When calcium zinc germanide (CaZn2Ge2) in I4/mmm (at the r2SCAN equilibrium geometry) is calculated with r²SCAN + SOC + Boltzmann transport with a constant mean free path (remark: not checked against measurements), the relative resistivity change in a transverse magnetic field (orbital effect, averaged over three axes, B times mean free path of 100 T nm) is 2.9 %, the relative resistivity change in a transverse magnetic field (orbital effect, averaged over three axes, B times mean free path of 1000 T nm) is 73 %, the longitudinal orbital MR (three-axis average, field × mean free path = 100 T nm) is 1.4 % and the longitudinal orbital MR (three-axis average, field × mean free path = 1000 T nm) is 18 %.